DFT results

Calculations on tetragonal Sr₃N₈ [P4/mmm, No. 123] with r2SCAN+rVV10 yield a largest atomic moment of 0.28 μB and a magnetisation of 0.00 T.

With r2SCAN meta-GGA, we obtain for Ni3PtN [Pm-3m] a largest atomic moment of 0.43 μB, a magnetisation of 0.34 T, a size of the spin polarisation at Fermi level of 48 % and a lead of parallel spins over the best other order of 4 meV per magnetic atom.